Computed values

Si2N2O, recoiling N atom, Si2N2O-type structure (a > b > c), 3 Si neighbours, 200 atoms, 0 K, knock-on launched ≈3° from [-100], 76° off the nearest bonded-neighbour direction, 0.2 Å impact parameter with the N atom 3.9 Å ahead
functional: r2SCAN molecular dynamics
greatest distance of the primary recoil atom from its original site for an initial kinetic energy of 11.9 eV: 1.63 angstrom
greatest distance of the primary recoil atom from its original site for an initial kinetic energy of 14.3 eV: 1.91 angstrom
greatest distance of the primary recoil atom from its original site for an initial kinetic energy of 17.2 eV: 2.72 angstrom
greatest distance of the primary recoil atom from its original site for an initial kinetic energy of 18.8 eV: 3.02 angstrom
greatest distance of the primary recoil atom from its original site for an initial kinetic energy of 20.6 eV: 3.15 angstrom

WSe2, recoiling Se atom, 2H, bonded to 3 W, 150 atoms at 0 K, r2SCAN+rVV10 lattice, kick [0.8 -1 0.2 -0.14], 60° off bond, 1.5 Å impact parameter with the Se atom 3.0 Å ahead
functional: r2SCAN molecular dynamics
remark: may be off, as a trajectory didn't conserve energy well
greatest distance of the primary recoil atom from its original site for an initial kinetic energy of 15.7 eV: 5.12 angstrom

HfO2, recoiling Hf atom, baddeleyite-type P2_1/c (a < b < c, β = 99°), 7-fold coordinated by O, 192 atoms, T = 0 K, PKA direction ~3° from a bond line, aimed toward the bonded atom, 3° from the direction toward a bonded neighbour, 112° from c, passing 0.2 Å from the O atom 2.0 Å ahead
functional: r2SCAN molecular dynamics
greatest distance of the primary recoil atom from its original site for an initial kinetic energy of 11.9 eV: 1.12 angstrom
greatest distance of the primary recoil atom from its original site for an initial kinetic energy of 17.2 eV: 1.38 angstrom
greatest distance of the primary recoil atom from its original site for an initial kinetic energy of 20.6 eV: 1.53 angstrom
greatest distance of the primary recoil atom from its original site for an initial kinetic energy of 24.8 eV: 1.73 angstrom
greatest distance of the primary recoil atom from its original site for an initial kinetic energy of 29.7 eV: 1.98 angstrom
greatest distance of the primary recoil atom from its original site for an initial kinetic energy of 35.7 eV: 2.44 angstrom

AlAs in F-43m, recoiling Al atom, bonded to 4 As, 144-atom cell at 0 K, kicked along [0.27 -0.77 1], 48° from pointing at a bonded neighbour, on a line that passes 1.0 Å from the Al atom 3.9 Å ahead
functional: r2SCAN molecular dynamics
greatest distance of the primary recoil atom from its original site for an initial kinetic energy of 6.91 eV: 2.75 angstrom
greatest distance of the primary recoil atom from its original site for an initial kinetic energy of 8.29 eV: 3.15 angstrom
greatest distance of the primary recoil atom from its original site for an initial kinetic energy of 9.95 eV: 3.92 angstrom
greatest distance of the primary recoil atom from its original site for an initial kinetic energy of 10.9 eV: 5.08 angstrom
greatest distance of the primary recoil atom from its original site for an initial kinetic energy of 11.9 eV: 5.25 angstrom

BN, recoiling B atom, hexagonal BN structure, atom with 3 N neighbours, 192 atoms at 0 K, lattice from r2SCAN+rVV10, recoil direction [1 -0.49 -0.51 -0.02] (31° from a bond), passing 0.1 Å from the B atom 2.5 Å along the path
functional: r2SCAN molecular dynamics
greatest distance of the primary recoil atom from its original site for an initial kinetic energy of 11.9 eV: 0.92 angstrom
greatest distance of the primary recoil atom from its original site for an initial kinetic energy of 17.2 eV: 1.49 angstrom
greatest distance of the primary recoil atom from its original site for an initial kinetic energy of 20.6 eV: 1.64 angstrom
greatest distance of the primary recoil atom from its original site for an initial kinetic energy of 24.8 eV: 1.74 angstrom
greatest distance of the primary recoil atom from its original site for an initial kinetic energy of 29.7 eV: 1.82 angstrom
greatest distance of the primary recoil atom from its original site for an initial kinetic energy of 35.7 eV: 1.90 angstrom